Task: estimate the HSE06 hybrid DFT result for a pair made of interstitial H and interstitial N in monoclinic hafnium dioxide (P2_1/c) (overall spin moment 0 μB when the defect charge is +2, 1 μB when it is +1, metastable arrangement when it is +1) (remark: one charge is never the lowest (negative U); from an extrapolated curve; such values missed their lab check).
Answer: lattice relaxation energy in charge state +1, starting from the relaxed structure of charge state +2 0.90 eV and Huang–Rhys factor in charge state +1, starting from the geometry of charge state +2 23